Calculations on hexagonal Al3CoSc3Ge2 (P-62m, hexagonal) with r2SCAN yield an E_form of -0.78 eV per atom.